Relaxed structures from a DFT study of Cu(iPr-amd) adsorbed on Al/Cu-terminated η2-CuAl(001) (axes b < c < a)

They can include metastable forms and reference structures, such as a clean host or a free molecule. Learned potentials proposed many of the starting structures, and made any amorphous part.

A slab (Al72C8Cu67H17N2), relaxed in rev-vdW-DF2 with the first 96 atoms held:
166
Lattice="12.7364 0 0 -3.9308 11.6078 0 0 0 30" pbc="T T F"
Al 2.988 1.012 6
Al 9.356 1.012 6
Cu 0.957 2.48 6.026
Cu 7.325 2.48 6.026
Al 1.677 4.881 6
Al 8.045 4.881 6
Cu -0.354 6.35 6.026
Cu 6.015 6.35 6.026
Al 0.367 8.75 6
Al 6.735 8.75 6
Cu -1.664 10.219 6.026
Cu 4.704 10.219 6.026
Al 0.236 0.08 6.053
Al 6.604 0.08 6.053
Al -1.074 3.949 6.053
Al 5.294 3.949 6.053
Al -2.385 7.819 6.053
Al 3.984 7.819 6.053
Cu 3.058 3.192 7.314
Cu 9.426 3.192 7.314
Cu 1.748 7.061 7.314
Cu 8.116 7.061 7.314
Cu 0.438 10.931 7.314
Cu 6.806 10.931 7.314
Cu 5.284 1.789 7.399
Cu 11.652 1.789 7.399
Cu 3.973 5.659 7.399
Cu 10.341 5.659 7.399
Cu 2.663 9.528 7.399
Cu 9.031 9.528 7.399
Al 0.909 2.464 8.638
Al 7.277 2.464 8.638
Al -0.401 6.334 8.638
Al 5.967 6.334 8.638
Al -1.711 10.203 8.638
Al 4.657 10.203 8.638
Al 3.487 1.181 8.86
Al 9.855 1.181 8.86
Al 2.177 5.05 8.86
Al 8.545 5.05 8.86
Al 0.866 8.919 8.86
Al 7.235 8.919 8.86
Al 4.754 3.767 9.083
Al 11.123 3.767 9.083
Al 3.444 7.636 9.083
Al 9.812 7.636 9.083
Al 2.134 11.505 9.083
Al 8.502 11.505 9.083
Cu 1.69 0.572 10.321
Cu 8.059 0.572 10.321
Cu 0.38 4.442 10.321
Cu 6.748 4.442 10.321
Cu -0.93 8.311 10.321
Cu 5.438 8.311 10.321
Cu 2.605 3.039 10.406
Cu 8.974 3.039 10.406
Cu 1.295 6.908 10.406
Cu 7.663 6.908 10.406
Cu -0.015 10.777 10.406
Cu 6.353 10.777 10.406
Al 3.986 1.35 11.72
Al 10.354 1.35 11.72
Al 0.37 2.282 11.668
Al 6.738 2.282 11.668
Cu 4.707 3.75 11.694
Cu 11.075 3.75 11.694
Al 2.676 5.219 11.72
Al 9.044 5.219 11.72
Al -0.941 6.151 11.668
Al 5.427 6.151 11.668
Cu 3.397 7.62 11.694
Cu 9.765 7.62 11.694
Al 1.366 9.088 11.72
Al 7.734 9.088 11.72
Al -2.251 10.02 11.668
Al 4.117 10.02 11.668
Cu 2.086 11.489 11.694
Cu 8.455 11.489 11.694
Cu 1.75 0.593 12.982
Cu 8.119 0.593 12.982
Cu 0.44 4.462 12.982
Cu 6.808 4.462 12.982
Cu -0.87 8.331 12.982
Cu 5.498 8.331 12.982
Cu 2.666 3.059 13.067
Cu 9.034 3.059 13.067
Cu 1.355 6.928 13.067
Cu 7.723 6.928 13.067
Cu 0.045 10.798 13.067
Cu 6.413 10.798 13.067
Al 4.659 3.734 14.305
Al 11.028 3.734 14.305
Al 3.349 7.604 14.305
Al 9.717 7.604 14.305
Al 2.039 11.473 14.305
Al 8.407 11.473 14.305
Al 0.849 2.438 14.536
Al 7.199 2.444 14.549
Al -0.46 6.31 14.538
Al -1.763 10.191 14.549
Al 4.607 10.174 14.546
Al 5.93 6.321 14.567
Al 3.448 1.176 14.739
Al 9.792 1.162 14.781
Al 2.092 5.023 14.787
Al 8.489 5.018 14.776
Al 0.807 8.896 14.767
Al 7.169 8.899 14.775
Cu 4.116 5.638 15.999
Cu 11.809 1.845 16.076
Cu 5.413 1.905 16.123
Cu 10.51 5.705 16.073
Cu 2.822 9.577 16.06
Cu 9.185 9.58 16.065
Cu 1.214 0.417 16.16
Cu 7.591 0.421 16.155
Cu -0.056 4.279 16.177
Cu 6.27 4.291 16.195
Cu -1.402 8.149 16.16
Cu 4.959 8.122 16.228
Al 2.631 7.381 17.11
Al 1.359 11.242 17.077
Cu 3.33 1.118 17.22
Al 10.389 3.508 17.174
Al 9.066 7.378 17.163
Al 7.747 11.254 17.158
Cu 9.697 1.13 17.302
Al 1.428 2.632 17.269
Al 7.703 2.614 17.309
Cu 8.421 4.987 17.284
Al 0.02 6.466 17.316
Cu 0.686 8.873 17.281
Cu 7.087 8.88 17.277
Al -1.311 10.344 17.323
Al 5.078 10.353 17.319
Cu 2.059 4.983 17.357
Al 6.447 6.473 17.356
Al 4.186 3.483 17.765
Cu 4.231 5.955 18.364
H 4.071 1.363 19.216
H 6.484 1.286 19.65
N 4.61 3.279 19.676
H 4.188 8.228 19.811
C 4.447 1.875 20.134
H 6.618 7.576 20.089
N 4.693 5.55 20.175
H 5.538 0.045 20.508
C 5.745 1.127 20.452
C 4.82 4.283 20.558
H 2.421 2.207 20.832
H 2.937 7.484 20.848
C 3.986 7.813 20.814
C 3.321 1.659 21.149
C 4.939 6.656 21.119
C 6.396 7.126 21.07
H 3.069 0.587 21.183
H 7.101 6.295 21.223
H 6.22 1.419 21.399
H 4.125 8.625 21.545
H 6.583 7.889 21.842
C 5.208 3.997 21.994
H 4.713 6.316 22.142
H 3.575 1.972 22.17
H 5.438 2.947 22.162
H 6.095 4.583 22.267
H 4.398 4.283 22.682

A slab (Al72C8Cu67H17N2), relaxed in rev-vdW-DF2 with the first 96 atoms held:
166
Lattice="12.7364 0 0 -3.9308 11.6078 0 0 0 30" pbc="T T F"
Al 2.988 1.012 6
Al 9.356 1.012 6
Cu 0.957 2.48 6.026
Cu 7.325 2.48 6.026
Al 1.677 4.881 6
Al 8.045 4.881 6
Cu -0.354 6.35 6.026
Cu 6.015 6.35 6.026
Al 0.367 8.75 6
Al 6.735 8.75 6
Cu -1.664 10.219 6.026
Cu 4.704 10.219 6.026
Al 0.236 0.08 6.053
Al 6.604 0.08 6.053
Al -1.074 3.949 6.053
Al 5.294 3.949 6.053
Al -2.385 7.819 6.053
Al 3.984 7.819 6.053
Cu 3.058 3.192 7.314
Cu 9.426 3.192 7.314
Cu 1.748 7.061 7.314
Cu 8.116 7.061 7.314
Cu 0.438 10.931 7.314
Cu 6.806 10.931 7.314
Cu 5.284 1.789 7.399
Cu 11.652 1.789 7.399
Cu 3.973 5.659 7.399
Cu 10.341 5.659 7.399
Cu 2.663 9.528 7.399
Cu 9.031 9.528 7.399
Al 0.909 2.464 8.638
Al 7.277 2.464 8.638
Al -0.401 6.334 8.638
Al 5.967 6.334 8.638
Al -1.711 10.203 8.638
Al 4.657 10.203 8.638
Al 3.487 1.181 8.86
Al 9.855 1.181 8.86
Al 2.177 5.05 8.86
Al 8.545 5.05 8.86
Al 0.866 8.919 8.86
Al 7.235 8.919 8.86
Al 4.754 3.767 9.083
Al 11.123 3.767 9.083
Al 3.444 7.636 9.083
Al 9.812 7.636 9.083
Al 2.134 11.505 9.083
Al 8.502 11.505 9.083
Cu 1.69 0.572 10.321
Cu 8.059 0.572 10.321
Cu 0.38 4.442 10.321
Cu 6.748 4.442 10.321
Cu -0.93 8.311 10.321
Cu 5.438 8.311 10.321
Cu 2.605 3.039 10.406
Cu 8.974 3.039 10.406
Cu 1.295 6.908 10.406
Cu 7.663 6.908 10.406
Cu -0.015 10.777 10.406
Cu 6.353 10.777 10.406
Al 3.986 1.35 11.72
Al 10.354 1.35 11.72
Al 0.37 2.282 11.668
Al 6.738 2.282 11.668
Cu 4.707 3.75 11.694
Cu 11.075 3.75 11.694
Al 2.676 5.219 11.72
Al 9.044 5.219 11.72
Al -0.941 6.151 11.668
Al 5.427 6.151 11.668
Cu 3.397 7.62 11.694
Cu 9.765 7.62 11.694
Al 1.366 9.088 11.72
Al 7.734 9.088 11.72
Al -2.251 10.02 11.668
Al 4.117 10.02 11.668
Cu 2.086 11.489 11.694
Cu 8.455 11.489 11.694
Cu 1.75 0.593 12.982
Cu 8.119 0.593 12.982
Cu 0.44 4.462 12.982
Cu 6.808 4.462 12.982
Cu -0.87 8.331 12.982
Cu 5.498 8.331 12.982
Cu 2.666 3.059 13.067
Cu 9.034 3.059 13.067
Cu 1.355 6.928 13.067
Cu 7.723 6.928 13.067
Cu 0.045 10.798 13.067
Cu 6.413 10.798 13.067
Al 4.659 3.734 14.305
Al 11.028 3.734 14.305
Al 3.349 7.604 14.305
Al 9.717 7.604 14.305
Al 2.039 11.473 14.305
Al 8.407 11.473 14.305
Al 7.216 2.438 14.54
Al 0.838 2.462 14.537
Al 5.9 6.313 14.54
Al -1.795 10.163 14.525
Al -0.393 6.322 14.624
Al 4.611 10.177 14.55
Al 3.424 1.157 14.775
Al 9.787 1.163 14.765
Al 2.132 5.004 14.759
Al 8.453 5.018 14.801
Al 0.797 8.937 14.767
Al 7.195 8.896 14.754
Cu 10.433 5.774 15.982
Cu 1.226 0.405 16.145
Cu 11.808 1.836 16.052
Cu 5.433 1.853 16.074
Cu 4.123 5.715 16.082
Cu 9.215 9.513 16.114
Cu 2.82 9.577 16.061
Cu 7.579 0.398 16.157
Cu 6.295 4.296 16.192
Cu -1.372 8.123 16.182
Cu 4.982 8.136 16.17
Cu -0.168 4.342 16.297
Al 10.261 3.421 17.041
Al 7.698 11.22 17.04
Al 2.658 7.383 17.148
Al 3.978 3.522 17.151
Al -1.249 10.347 17.245
Al 1.391 11.261 17.166
Cu 3.326 1.137 17.293
Cu 9.665 1.075 17.276
Al 1.328 2.612 17.271
Al 7.661 2.585 17.339
Cu 1.983 5.021 17.254
Al 6.474 6.499 17.284
Cu 7.118 8.835 17.259
Cu 0.729 8.887 17.287
Al 5.066 10.304 17.327
Cu 8.389 5.021 17.394
Al -0.031 6.549 17.635
Al 9.276 7.516 17.742
Cu 10.591 5.388 18.375
H 8.953 10.606 19.197
H -0.223 3.711 19.589
N -0.941 6.412 19.603
N 10.011 7.975 19.615
H 7.251 8.694 19.637
H 1.785 5.279 19.727
C -1.579 7.523 20.115
H -2.277 10.702 20.125
C -3.331 10.386 20.175
H 1.659 6.85 20.542
C 9.249 8.907 20.517
C -0.54 4.141 20.552
C -0.168 5.62 20.645
C 1.351 5.795 20.6
C 7.78 8.494 20.584
H 11.111 3.992 20.662
H 7.678 7.422 20.812
H 8.895 11.002 20.931
H 0.172 8.064 21.244
H -1.062 9.329 21.181
C -0.906 8.248 21.266
H -0.031 3.582 21.354
H 7.277 9.075 21.373
H 1.797 5.352 21.504
H 9.64 8.757 21.532
H -0.523 5.966 21.626
H -1.282 7.931 22.253

A slab (Al72C8Cu67H17N2), relaxed in rev-vdW-DF2 with the first 96 atoms held:
166
Lattice="12.7364 0 0 -3.9308 11.6078 0 0 0 30" pbc="T T F"
Al 2.988 1.012 6
Al 9.356 1.012 6
Cu 0.957 2.48 6.026
Cu 7.325 2.48 6.026
Al 1.677 4.881 6
Al 8.045 4.881 6
Cu -0.354 6.35 6.026
Cu 6.015 6.35 6.026
Al 0.367 8.75 6
Al 6.735 8.75 6
Cu -1.664 10.219 6.026
Cu 4.704 10.219 6.026
Al 0.236 0.08 6.053
Al 6.604 0.08 6.053
Al -1.074 3.949 6.053
Al 5.294 3.949 6.053
Al -2.385 7.819 6.053
Al 3.984 7.819 6.053
Cu 3.058 3.192 7.314
Cu 9.426 3.192 7.314
Cu 1.748 7.061 7.314
Cu 8.116 7.061 7.314
Cu 0.438 10.931 7.314
Cu 6.806 10.931 7.314
Cu 5.284 1.789 7.399
Cu 11.652 1.789 7.399
Cu 3.973 5.659 7.399
Cu 10.341 5.659 7.399
Cu 2.663 9.528 7.399
Cu 9.031 9.528 7.399
Al 0.909 2.464 8.638
Al 7.277 2.464 8.638
Al -0.401 6.334 8.638
Al 5.967 6.334 8.638
Al -1.711 10.203 8.638
Al 4.657 10.203 8.638
Al 3.487 1.181 8.86
Al 9.855 1.181 8.86
Al 2.177 5.05 8.86
Al 8.545 5.05 8.86
Al 0.866 8.919 8.86
Al 7.235 8.919 8.86
Al 4.754 3.767 9.083
Al 11.123 3.767 9.083
Al 3.444 7.636 9.083
Al 9.812 7.636 9.083
Al 2.134 11.505 9.083
Al 8.502 11.505 9.083
Cu 1.69 0.572 10.321
Cu 8.059 0.572 10.321
Cu 0.38 4.442 10.321
Cu 6.748 4.442 10.321
Cu -0.93 8.311 10.321
Cu 5.438 8.311 10.321
Cu 2.605 3.039 10.406
Cu 8.974 3.039 10.406
Cu 1.295 6.908 10.406
Cu 7.663 6.908 10.406
Cu -0.015 10.777 10.406
Cu 6.353 10.777 10.406
Al 3.986 1.35 11.72
Al 10.354 1.35 11.72
Al 0.37 2.282 11.668
Al 6.738 2.282 11.668
Cu 4.707 3.75 11.694
Cu 11.075 3.75 11.694
Al 2.676 5.219 11.72
Al 9.044 5.219 11.72
Al -0.941 6.151 11.668
Al 5.427 6.151 11.668
Cu 3.397 7.62 11.694
Cu 9.765 7.62 11.694
Al 1.366 9.088 11.72
Al 7.734 9.088 11.72
Al -2.251 10.02 11.668
Al 4.117 10.02 11.668
Cu 2.086 11.489 11.694
Cu 8.455 11.489 11.694
Cu 1.75 0.593 12.982
Cu 8.119 0.593 12.982
Cu 0.44 4.462 12.982
Cu 6.808 4.462 12.982
Cu -0.87 8.331 12.982
Cu 5.498 8.331 12.982
Cu 2.666 3.059 13.067
Cu 9.034 3.059 13.067
Cu 1.355 6.928 13.067
Cu 7.723 6.928 13.067
Cu 0.045 10.798 13.067
Cu 6.413 10.798 13.067
Al 4.659 3.734 14.305
Al 11.028 3.734 14.305
Al 3.349 7.604 14.305
Al 9.717 7.604 14.305
Al 2.039 11.473 14.305
Al 8.407 11.473 14.305
Al 0.852 2.444 14.542
Al -0.451 6.31 14.546
Al 5.882 6.296 14.534
Al -1.771 10.184 14.541
Al 4.602 10.189 14.546
Al 7.253 2.457 14.586
Al 3.405 1.152 14.782
Al 9.797 1.155 14.777
Al 2.137 5.03 14.753
Al 8.473 5.046 14.778
Al 0.803 8.901 14.767
Al 7.172 8.892 14.778
Cu 5.386 1.893 16.002
Cu 11.815 1.837 16.074
Cu 4.147 5.638 16.125
Cu 10.5 5.71 16.065
Cu 2.819 9.578 16.058
Cu 9.186 9.585 16.071
Cu 1.24 0.43 16.18
Cu 7.569 0.427 16.216
Cu -0.085 4.272 16.16
Cu 6.274 4.264 16.208
Cu 4.971 8.143 16.159
Cu -1.404 8.151 16.157
Al 2.659 7.362 17.078
Al 1.324 11.207 17.079
Al 10.37 3.504 17.156
Cu 2.017 4.994 17.249
Al 9.071 7.386 17.17
Al 7.756 11.25 17.165
Cu 9.713 1.119 17.281
Cu 3.344 1.169 17.344
Al 1.411 2.64 17.288
Cu 8.411 5.006 17.283
Al 0.004 6.46 17.316
Al 6.424 6.482 17.264
Cu 0.692 8.844 17.281
Cu 7.081 8.87 17.297
Al -1.303 10.349 17.32
Al 5.081 10.337 17.32
Al 7.726 2.625 17.412
Al 4.13 3.661 17.797
Cu 5.631 1.688 18.366
H 4.204 6.015 19.059
N 4.477 4.092 19.685
H 2.918 11.336 19.798
C 4.233 5.515 20.046
H 2.069 5.318 20.052
N 5.452 2.058 20.232
H 6.355 5.906 20.339
H 0.429 11.158 20.368
H 7.868 0.913 20.648
C 4.892 3.199 20.615
H 2.665 6.885 20.645
C 2.854 5.799 20.656
H 5.291 7.285 20.696
C 7.011 0.234 20.765
C 5.392 6.193 20.789
C 5.757 0.99 21.199
C 4.563 0.037 21.335
H 3.337 11.072 21.509
H 3.65 0.572 21.636
H 2.745 5.454 21.694
H 5.431 5.956 21.861
C 4.712 3.458 22.096
H 0.84 10.863 22.081
H 5.972 1.433 22.186
H 4.157 4.372 22.295
H 4.16 2.626 22.555
H 5.686 3.528 22.603

A slab (Al72C8Cu67H17N2), relaxed in rev-vdW-DF2 with the first 96 atoms held:
166
Lattice="12.7364 0 0 -3.9308 11.6078 0 0 0 30" pbc="T T F"
Al 2.988 1.012 6
Al 9.356 1.012 6
Cu 0.957 2.48 6.026
Cu 7.325 2.48 6.026
Al 1.677 4.881 6
Al 8.045 4.881 6
Cu -0.354 6.35 6.026
Cu 6.015 6.35 6.026
Al 0.367 8.75 6
Al 6.735 8.75 6
Cu -1.664 10.219 6.026
Cu 4.704 10.219 6.026
Al 0.236 0.08 6.053
Al 6.604 0.08 6.053
Al -1.074 3.949 6.053
Al 5.294 3.949 6.053
Al -2.385 7.819 6.053
Al 3.984 7.819 6.053
Cu 3.058 3.192 7.314
Cu 9.426 3.192 7.314
Cu 1.748 7.061 7.314
Cu 8.116 7.061 7.314
Cu 0.438 10.931 7.314
Cu 6.806 10.931 7.314
Cu 5.284 1.789 7.399
Cu 11.652 1.789 7.399
Cu 3.973 5.659 7.399
Cu 10.341 5.659 7.399
Cu 2.663 9.528 7.399
Cu 9.031 9.528 7.399
Al 0.909 2.464 8.638
Al 7.277 2.464 8.638
Al -0.401 6.334 8.638
Al 5.967 6.334 8.638
Al -1.711 10.203 8.638
Al 4.657 10.203 8.638
Al 3.487 1.181 8.86
Al 9.855 1.181 8.86
Al 2.177 5.05 8.86
Al 8.545 5.05 8.86
Al 0.866 8.919 8.86
Al 7.235 8.919 8.86
Al 4.754 3.767 9.083
Al 11.123 3.767 9.083
Al 3.444 7.636 9.083
Al 9.812 7.636 9.083
Al 2.134 11.505 9.083
Al 8.502 11.505 9.083
Cu 1.69 0.572 10.321
Cu 8.059 0.572 10.321
Cu 0.38 4.442 10.321
Cu 6.748 4.442 10.321
Cu -0.93 8.311 10.321
Cu 5.438 8.311 10.321
Cu 2.605 3.039 10.406
Cu 8.974 3.039 10.406
Cu 1.295 6.908 10.406
Cu 7.663 6.908 10.406
Cu -0.015 10.777 10.406
Cu 6.353 10.777 10.406
Al 3.986 1.35 11.72
Al 10.354 1.35 11.72
Al 0.37 2.282 11.668
Al 6.738 2.282 11.668
Cu 4.707 3.75 11.694
Cu 11.075 3.75 11.694
Al 2.676 5.219 11.72
Al 9.044 5.219 11.72
Al -0.941 6.151 11.668
Al 5.427 6.151 11.668
Cu 3.397 7.62 11.694
Cu 9.765 7.62 11.694
Al 1.366 9.088 11.72
Al 7.734 9.088 11.72
Al -2.251 10.02 11.668
Al 4.117 10.02 11.668
Cu 2.086 11.489 11.694
Cu 8.455 11.489 11.694
Cu 1.75 0.593 12.982
Cu 8.119 0.593 12.982
Cu 0.44 4.462 12.982
Cu 6.808 4.462 12.982
Cu -0.87 8.331 12.982
Cu 5.498 8.331 12.982
Cu 2.666 3.059 13.067
Cu 9.034 3.059 13.067
Cu 1.355 6.928 13.067
Cu 7.723 6.928 13.067
Cu 0.045 10.798 13.067
Cu 6.413 10.798 13.067
Al 4.659 3.734 14.305
Al 11.028 3.734 14.305
Al 3.349 7.604 14.305
Al 9.717 7.604 14.305
Al 2.039 11.473 14.305
Al 8.407 11.473 14.305
Al -0.47 6.293 14.525
Al -1.772 10.177 14.536
Al 4.6 10.184 14.541
Al 7.215 2.441 14.555
Al 0.907 2.492 14.622
Al 5.915 6.315 14.553
Al 2.125 5.071 14.735
Al 3.443 1.127 14.786
Al 9.798 1.159 14.778
Al 8.478 5.023 14.784
Al 0.815 8.886 14.765
Al 7.179 8.911 14.773
Cu 1.25 0.464 16.059
Cu 5.416 1.845 16.095
Cu 11.816 1.837 16.094
Cu 4.134 5.701 16.076
Cu 10.494 5.699 16.072
Cu -1.399 8.143 16.139
Cu 2.823 9.577 16.071
Cu 9.189 9.595 16.105
Cu 7.578 0.413 16.167
Cu -0.086 4.24 16.208
Cu 6.266 4.274 16.183
Cu 4.975 8.15 16.159
Al 3.912 3.48 17.149
Al 9.042 7.362 17.14
Al 10.356 3.501 17.16
Cu 2.01 4.989 17.217
Al 0.031 6.482 17.245
Al 2.704 7.37 17.158
Al 1.373 11.251 17.155
Al 7.74 11.264 17.217
Cu 9.679 1.13 17.285
Al 7.684 2.601 17.333
Cu 8.379 4.988 17.304
Al 6.377 6.47 17.334
Cu 0.736 8.85 17.279
Cu 7.074 8.859 17.281
Al -1.226 10.316 17.271
Al 5.085 10.349 17.302
Cu 3.283 1.135 17.354
Al 1.164 2.622 17.794
Cu 1.112 0.146 18.438
H 1.246 4.723 19.253
N 0.647 2.82 19.675
H 9.373 9.435 19.741
H -1.195 4.81 19.874
H 7.037 10.41 20.007
N 0.404 0.559 20.171
C 0.878 4.202 20.167
C 0.265 1.834 20.524
H -0.124 6.084 20.503
C -0.362 5.009 20.567
H 2.934 3.805 20.727
C -3.118 9.809 20.749
H -2.036 10.008 20.794
C 7.31 10.778 21.009
C 2.052 4.316 21.143
C 8.812 11.066 21.073
H 10.64 0.068 21.212
H 2.309 5.378 21.285
H 9.379 9.013 21.47
H 11.314 2.52 21.634
H -0.713 4.814 21.589
H 7.036 10.001 21.739
C -0.389 2.2 21.838
H 1.85 3.887 22.135
H -3.658 11.347 22.107
H 0.118 3.03 22.335
H -0.432 1.363 22.538
